## TiN in Fm-3m, Sn migration by the vacancy mechanism, on N's site, paired with a vacancy of N
PBEsol on r2SCAN geometries results
remark: not checked against measurements; activation energies built on it missed their lab check
3D migration barrier: 3.10 eV
highest transition-state energy among the impurity hops, referenced to the ground-state impurity–vacancy complex: 1.74 eV

## hydroxylated wurtzite ZnO(10-10), with 3.0 terminal OH, 3.0 bridging OH and 3.0 H2O per nm², Cl atom (in Cl5Si2; bonded to Si; one of 5 alike) of the adsorbed product of the step O-H* + Si2Cl6 → O-Si(SiCl3)Cl2* + HCl (SiCl3 = trichlorosilyl), coverage 0.75 per nm²
r2SCAN ΔSCF on r2SCAN+rVV10 geometries results
remark: its lab check passed, but had no case like this; the product may have lower forms
Cl 2p3/2 binding energy (referenced to the vacuum level of the adsorbate-free surface, calibrated to one measured line): 204.99 eV

## fluorinated monoclinic HfO2(-111), with 18.3 F per nm², C atom (bonded to H, 2 C and Hf; one of 5 alike) of intact adsorbed HfCp(NMe2)3, coverage 0.76 per nm²
PBEsol ΔSCF on r2SCAN+rVV10 geometries results
remark: its lab check passed, but had no case like this; the surface is metastable, as it has a lower form; a bond of the surface opens
C 1s binding energy (referenced to the vacuum level of the adsorbate-free surface, calibrated to one measured line): 291.17 eV

## amorphous GeSe2, one N2 molecule
rev-vdW-DF2 on r2SCAN+rVV10 geometries results
remark: not checked against measurements; a learned potential made the glass; in some cells the top is approximate, as no saddle converged
median E_a for permeation (highest transition state on the easiest route through the glass vs. the free gas, n = 5 cells): 0.68 eV